With LAK, we obtain for Cs7O (P-6m2) (r2SCAN structure) a G/A (ballistic) across (0001) of 0.0928 ×10¹⁵ S/m², a G/A (ballistic) across (10-10) of 0.0967 ×10¹⁵ S/m², a G/A (ballistic) across (11-20) of 0.0990 ×10¹⁵ S/m² and a G/A (ballistic) across (10-11) of 0.103 ×10¹⁵ S/m².
Calculations on the initial uptake of Si2Cl6 after the inhibitor butanethiol (100 Pa; a full layer wherever it stays) on bare Cu(111) vs. methylated amorphous SiO2 standing in for SiOCH, σ(Si-CH3) = 2.8 nm⁻², σ(OH) = 1.4 nm⁻² (precursor at 10 Pa) with transition-state theory on optB88-vdW//r2SCAN+rVV10 (no better than guessing on published processes) (remark: r2SCAN+rVV10 missed its lab check on sticking probabilities; first steps on ideal surfaces, not a film's selectivity; one patch of a glass that a learned potential made; the slab may have a lower form; this approach missed its lab check on selectivity) yield a log10 of the uptake rate ratio of Cu(111) to SiOCH at 250 °C of -13.3.
With LAK on r2SCAN geometries, we obtain for an In atom (bonded to 5 O and 1 H; to 6 O without the defect; 1.89 Å from the defect) at an O vacancy holding one H (charge -1; as H on metal; the missing O was bonded to 1 In, 1 Ga and 2 Zn; nearest metals Zn at 1.4 Å, Ga at 1.6 Å, Zn at 2.3 Å, In at 2.4 Å and Ga at 3.4 Å) in amorphous In-Ga-Zn oxide (In:Ga:Zn = 1:3:2) (remark: such values missed their lab check, which had only other elements; a learned potential made the glass; it may ionize in a larger cell; metals trap two of the electrons, and in HSE06 such forms are almost never as stable as charge +1) a ¹¹⁵In nuclear quadrupole coupling constant (C_Q) of -158 MHz.
With B2GP-PLYP-D3(BJ)//ωB97X-D3(BJ), we obtain for the gas-phase ion-pair formation e⁻ + SeCl(OiPr) → SeCl⁻ + OiPr⁺ (rearranged) + e⁻ (remark: not checked against measurements) a thermochemical onset at 0 K of 5.65 eV.
Calculations on a Ga atom (neighbours O at 1.89, 1.90, 1.93 and 1.96 Å; H at 1.74 Å; nearest metal Zn at 2.78 Å; 1.74 Å from the defect) at interstitial H (charge -1; as H on metal; nearest metals Ga at 1.7 Å, Ga at 1.8 Å, In at 2.7 Å, Zn at 3.0 Å and Ga at 3.3 Å) in In-Ga-Zn oxide (amorphous, 2:1:2 metal atomic ratio) with r2SCAN (remark: not checked against measurements; a learned potential made the glass; usually not the lowest form at this charge; without the cell's charged background, about 0.2 eV higher per unit of positive charge; with the core hole its sign may differ) yield an initial-state contribution to the Ga 1s binding energy shift from the average over Ga atoms in the defect-free film of 0.12 eV and a Ga 1s BE shift (initial state only, same atom, defective minus pristine) of -0.15 eV.
With LAK on r2SCAN geometries, we obtain for an O atom (neighbours Ga at 1.85 Å (which has 4 O), Zn at 1.96 Å (3 O), Zn at 1.99 Å (5 O); 2.73 Å from the defect) at an O vacancy (charge +1; the missing O was bonded to 1 In, 1 Ga and 1 Zn; nearest metals In at 1.8 Å, Ga at 2.2 Å, Zn at 2.2 Å, Zn at 2.8 Å and Ga at 3.0 Å) in amorphous InGaZnO4 (cooled at 3 K/ps) (remark: not checked against measurements; a learned potential made the glass; it may ionize in a larger cell; this form is never the stable one in HSE06) a contact hyperfine parameter for O-17 of -84.0 MHz, a smallest-magnitude principal component of the oxygen-17 hyperfine interaction of -76.0 MHz, an intermediate-magnitude principal value of the ¹⁷O hyperfine tensor of -77.0 MHz and a principal ¹⁷O HFCC (largest in magnitude) of -100 MHz.
Calculations on ruthenium interstitial in amorphous hydrogenated silicon, 10 at.% hydrogen (charge 0, mean over cells' lowest sites) with HSE06 on r2SCAN geometries (remark: not checked against measurements; a learned potential made the glass; the glass settled further in some cells) yield a formation energy with μ_Ru set to the energy of an isolated Ru atom of -6.30 eV.
Calculations on carbon at the coincidence-lattice interface of iridium (111) with the nitrogen-terminated (111) face of TiN (one solute atom per 1.02 nm², matched at 16:13 surface cells, rotated by 13.9°, TiN strained by 0.8% and 0.8%) with r2SCAN (remark: not checked against measurements; an idealized interface, with no sites tried inside the TiN) yield an E_FS^seg, bulk Ir interstitial site to Ir fracture surface (negative if bound) of -2.68 eV.